First-principles data

When an O atom (bonded to 2 In and 1 Ga; 2.97 Å from the defect) at an O vacancy holding two H (charge +2; as one H on metal and a hydroxyl; the missing O was bonded to 2 In and 1 Ga; nearest metals Ga at 1.8 Å, In at 2.1 Å, In at 3.0 Å, Ga at 3.7 Å and Ga at 3.7 Å) in amorphous InGaZnO<sub>4</sub> is calculated with DFT-r2SCAN (remark: not checked against measurements; a learned potential made the glass; without the cell's charged background, about 0.2 eV higher per unit of positive charge; with the core hole its sign may differ), the initial-state O 1s core-level shift (CLS) from the mean O binding energy in the defect-free film is 0.18 eV and the change in the atom's initial-state O 1s binding energy on introducing the defect is 0.07 eV.